At the r2SCAN+U level, orthorhombic HoYCr₂O₈ (F222, #22) shows an effective density of states at the valence band edge at 300 K of 5.4e+20 cm^-3, a splitting between the top valence band and the next same-spin band of 0.00 eV and an absolute VBM↑–VBM↓ separation of 2.09 eV.
At the DFT-r2SCAN level, tetragonal YNpGe₂O₈ (I4̄m2, #119) shows an effective density of states at the valence band edge at 300 K of 6.6e+20 cm^-3, a splitting between the top valence band and the next same-spin band of 0.00 eV and an absolute VBM↑–VBM↓ separation of 0.73 eV.
According to DFT-r2SCAN, orthorhombic EuReH₉ (Cmcm, #63) has an effective density of states at the valence band edge at 300 K of 8.1e+20 cm^-3 and a splitting between the top valence band and the next same-spin band of 0.00 eV.
At the r2SCAN+U level, triclinic GeV₂O₆ (P1̄, #2) shows an effective density of states at the valence band edge at 300 K of 2.3e+20 cm^-3, a splitting between the top valence band and the next same-spin band of 0.33 eV and an absolute VBM↑–VBM↓ separation of 1.35 eV.
At the r2SCAN+U+rVV10 level, trigonal TlCrGe₂Br₈ (P3̄, #147) shows an effective density of states at the valence band edge at 300 K of 2.8e+20 cm^-3, a splitting between the top valence band and the next same-spin band of 0.20 eV and an absolute VBM↑–VBM↓ separation of 0.08 eV.
According to r2SCAN+rVV10, monoclinic Yb(OH)₂Cl (P2₁/m, #11) has an effective density of states at the valence band edge at 300 K of 1.3e+20 cm^-3 and a splitting between the top valence band and the next same-spin band of 0.06 eV.
At the DFT-r2SCAN level, orthorhombic GaAm₃O₆ (Cmc2₁, #36) shows an effective density of states at the valence band edge at 300 K of 7.5e+19 cm^-3, a splitting between the top valence band and the next same-spin band of 0.12 eV and an absolute VBM↑–VBM↓ separation of 2.83 eV.
At the DFT-r2SCAN level, triclinic Gd₃Y₅O₁₂ (P1, #1) shows an effective density of states at the valence band edge at 300 K of 2.7e+20 cm^-3, a splitting between the top valence band and the next same-spin band of 0.00 eV and an absolute VBM↑–VBM↓ separation of 0.09 eV.
At the r2SCAN+U level, rhombohedral Na₂FeTeO₆ (R3, #146) shows an effective density of states at the valence band edge at 300 K of 4.1e+20 cm^-3, a splitting between the top valence band and the next same-spin band of 0.93 eV and an absolute VBM↑–VBM↓ separation of 0.94 eV.
At the r2SCAN+rVV10 level, orthorhombic Rb₂NiFeS₄ (Fddd, #70) shows an effective density of states at the valence band edge at 300 K of 6.2e+19 cm^-3, a splitting between the top valence band and the next same-spin band of 0.00 eV and an absolute VBM↑–VBM↓ separation of 0.50 eV.
According to r2SCAN+U, Na2Co2MnO6 (C2/m) has an effective density of states at the valence band edge at 300 K of 4.1e+20 cm^-3, a splitting between the top valence band and the next same-spin band of 0.10 eV and an absolute VBM↑–VBM↓ separation of 0.14 eV.
At the DFT-r2SCAN level, triclinic Gd(SeO₃)F (P1̄, #2) shows an effective density of states at the valence band edge at 300 K of 1.1e+20 cm^-3, a splitting between the top valence band and the next same-spin band of 0.05 eV and an absolute VBM↑–VBM↓ separation of 0.06 eV.
At the r2SCAN+U+rVV10 level, KPbTiCl6 (Cc) shows an effective density of states at the valence band edge at 300 K of 8e+20 cm^-3, a splitting between the top valence band and the next same-spin band of 0.00 eV and an absolute VBM↑–VBM↓ separation of 1.48 eV.
At the r2SCAN+U level, Mn(PO4)F (P21/c) shows an effective density of states at the valence band edge at 300 K of 5.2e+20 cm^-3, a splitting between the top valence band and the next same-spin band of 0.00 eV and an absolute VBM↑–VBM↓ separation of 0.09 eV.
According to DFT-r2SCAN, rhombohedral Ra₃Yb₄O₉ (R32, #155) has an effective density of states at the valence band edge at 300 K of 7.7e+19 cm^-3, a splitting between the top valence band and the next same-spin band of 0.04 eV and an absolute VBM↑–VBM↓ separation of 0.53 eV.
According to r2SCAN+U, rhombohedral Na₃CoGa₃O₈ (R3̄m, #166) has an effective density of states at the valence band edge at 300 K of 3.1e+20 cm^-3, a splitting between the top valence band and the next same-spin band of 0.00 eV and an absolute VBM↑–VBM↓ separation of 0.15 eV.